Simulation summary

formula & system & theory & Si-O distance at the transition state (a bond that the reaction forms) [Å] & Si-H distance at the transition state (a bond that the reaction forms) [Å] & O-H distance at the transition state (a bond that the reaction breaks) [Å] & Si-Si distance at the transition state (a bond that the reaction breaks) [Å] & lower bound on the transition state's imaginary frequency [cm-1] \\
\hline
Si(110) with a single fluorine atom chemisorbed on each first-layer silicon atom & etch step (*Si)(*SiF)SiF2 + H2O(g) → (*Si)SiF2(OH) + *SiHF (H2O breaking the Si-Si chain bond; once the site has reacted with 1 F2), 1.25 nm² cell & r2SCAN+rVV10 & 1.75 & 1.92 & 1.10 & 3.26 & 604 \\